Simulation summary

When SnPd₄N₄ (P4̄3m) is calculated with PBEsol, the density of electronic states g(E) within roughly 0.2 eV on either side of the Fermi level is 0.931 states/eV per atom.
When ordered Ta₀.₅Nb₀.₅P (P3m1) is calculated with PBE (remark: doubtful), the density of electronic states g(E) within roughly 0.2 eV on either side of the Fermi level is 0.419 states/eV per atom.
When Al₂Hf₅C₃ (R3̄m) is calculated with r2SCAN, the density of electronic states g(E) within roughly 0.2 eV on either side of the Fermi level is 0.254 states/eV per atom.
When NiCoSi₄ (P4/mmm) is calculated with r2SCAN, the density of electronic states g(E) within roughly 0.2 eV on either side of the Fermi level is 0.176 states/eV per atom.
When Pb₂Si₃CGe₄ (R3m) is calculated with PBEsol, the density of electronic states g(E) within roughly 0.2 eV on either side of the Fermi level is 0.233 states/eV per atom.
We ran PBEsol on Al₃CuHf₂ (Cm) (-3% biaxial strain in the (001) plane) and found that its density of electronic states g(E) within roughly 0.2 eV on either side of the Fermi level is 0.404 states/eV per atom, its ΔE vs. the undeformed cell is 25.55 meV atom⁻¹ and its ⟨σ∥⟩ (tension positive) is -8.180 GPa.
When TiVTa₂Si₄ (Pmm2) (+4.5% shear strain between [010] and [001]) is calculated with PBEsol, the density of electronic states g(E) within roughly 0.2 eV on either side of the Fermi level is 0.473 states/eV per atom, the ΔE vs. the undeformed cell is 12.31 meV atom⁻¹ and the shearing stress is 5.928 GPa.
When CoMoTi₂ (P4/mmm) is calculated with WC, the density of electronic states g(E) within roughly 0.2 eV on either side of the Fermi level is 0.978 states/eV per atom, the average electron speed at the Fermi level is 2.784 10⁵ m/s, the spin polarisation in the vicinity of the Fermi level is -4.60 % and the highest spin moment of any atom is 0.298 Bohr magnetons.
When rhombohedral antimony (-2.25% uniaxial strain along [1-100]) is calculated with r2SCAN (remark: doubtful), the density of electronic states g(E) within roughly 0.2 eV on either side of the Fermi level is 0.076 states/eV per atom.
When NdGeSi (Imma) is calculated with PBE, the density of electronic states g(E) within roughly 0.2 eV on either side of the Fermi level is 1.371 states/eV per atom, the spin polarisation in the vicinity of the Fermi level is 65.64 % and the highest spin moment of any atom is 3.100 Bohr magnetons.
When Fe₄Mn (R3̄m) is calculated with revTPSS (remark: doubtful), the density of electronic states g(E) within roughly 0.2 eV on either side of the Fermi level is 1.566 states/eV per atom.
When body-centered cubic nickel is calculated with revPBE, the density of electronic states g(E) within roughly 0.2 eV on either side of the Fermi level is 1.666 states/eV per atom, the average electron speed at the Fermi level is 2.637 10⁵ m/s, the spin polarisation in the vicinity of the Fermi level is -69.75 % and the highest spin moment of any atom is 0.558 Bohr magnetons. In the lab, Ni (fcc, Fm-3m) shows an ordered moment of 0.6 μB (for Ni, 0 K, neutron diffraction).
We ran PBEsol on Nb₃BaO₆ (R3m) and found that its density of electronic states g(E) within roughly 0.2 eV on either side of the Fermi level is 0.347 states/eV per atom.
We ran PBEsol on B2 nickel monoaluminide (+3.6% uniaxial strain along [001]) and found that its density of electronic states g(E) within roughly 0.2 eV on either side of the Fermi level is 0.417 states/eV per atom, its average electron speed at the Fermi level is 6.963 10⁵ m/s and its uniaxial stress σ (positive in tension) is 3.844 GPa.
We ran LDA on WTaC (P3m1) and found that its density of electronic states g(E) within roughly 0.2 eV on either side of the Fermi level is 0.329 states/eV per atom and its average electron speed at the Fermi level is 6.716 10⁵ m/s.
When MoTaSe₂Te₂ (P6̄m2) (+2.4% uniaxial strain along [1-100]) is calculated with r2SCAN, the density of electronic states g(E) within roughly 0.2 eV on either side of the Fermi level is 0.545 states/eV per atom.
We ran r²SCAN+D3(BJ) on ZrSnS2Se2 (Cm) (+2.4% biaxial strain in the (100) plane) and found that its density of electronic states g(E) within roughly 0.2 eV on either side of the Fermi level is 0.092 states/eV per atom, its ΔE vs. the undeformed cell is 10.97 meV atom⁻¹ and its ⟨σ∥⟩ (tension positive) is 2.872 GPa.
We ran PBE on Cd₃SeTe₂ (P3̄m1) (at 4.5 GPa) and found that its density of electronic states g(E) within roughly 0.2 eV on either side of the Fermi level is 0.329 states/eV per atom.
We ran PW91 on PdPtGe (P6̄2m) and found that its density of electronic states g(E) within roughly 0.2 eV on either side of the Fermi level is 0.240 states/eV per atom.
We ran r2SCAN on BiLi (P4/mmm) and found that its density of electronic states g(E) within roughly 0.2 eV on either side of the Fermi level is 0.315 states/eV per atom, its average electron speed at the Fermi level is 13.40 10⁵ m/s, its Hill-averaged shear modulus GH is 13.66 GPa, its Young's modulus E in the Hill approximation is 36.57 GPa, its C11 is 103.5 GPa and its C12 is 10.33 GPa.
We ran r2SCAN on TiTaSi₂ (Cmmm) and found that its density of electronic states g(E) within roughly 0.2 eV on either side of the Fermi level is 0.461 states/eV per atom and its average electron speed at the Fermi level is 4.765 10⁵ m/s.
When Ti₂P₄Te (P6̄m2) is calculated with PW91, the density of electronic states g(E) within roughly 0.2 eV on either side of the Fermi level is 0.509 states/eV per atom.
When ordered Sn₀.₁₂₅Si₀.₈₇₅ (P3m1) (+2% biaxial strain in the (0001) plane) is calculated with LDA, the density of electronic states g(E) within roughly 0.2 eV on either side of the Fermi level is 0.086 states/eV per atom.
We ran vdW-DF2 on Mn₂LiNaS₄ (Pmm2) (+1% biaxial strain in the (001) plane, other dimensions held) (remark: not the ground state) and found that its density of electronic states g(E) within roughly 0.2 eV on either side of the Fermi level is 0.410 states/eV per atom, its spin polarisation in the vicinity of the Fermi level is 86.52 % and its highest spin moment of any atom is 3.862 Bohr magnetons.